First-principles data

| Formula | Case | Method | Remark | Result |
|---|---|---|---|---|
| cassiterite (SnO2) | zinc–antimony defect pair (Zn_Sn–Sb_Sn), charge +1, spin 1, about C1 symmetry, nucleus: Zn with 5 O at 1.95 to 2.22 Å, part of the defect, 2.29 Å from the atom with the most spin | DFT-HSE06 | the isotropic part lacks core polarization | a_iso(⁶⁷Zn) -6.05 MHz; ⁶⁷Zn anisotropic hyperfine constant b (A∥ = a + 2b) 0.33 MHz |
| amorphous Ga-Zn-O with Ga:Zn = 1:5 | Zn atom (bonded to 4 O; 3.14 Å from the defect) at an O vacancy with one H 2.3 Å away (charge -1; as H on metal; the missing O was bonded to 1 Ga and 3 Zn; the metals nearest to the vacant site are Zn at 1.3 Å, Ga at 1.5 Å, Zn at 2.0 Å, Zn at 2.4 Å and Zn at 3.5 Å) | DFT-r2SCAN | such values missed their lab check; a learned potential made the glass; metals trap two of the electrons, and in HSE06 such forms are almost never as stable as charge +1 | ⁶⁷Zn NQCC (C_Q) 31.2 MHz; quadrupolar asymmetry 0.61 |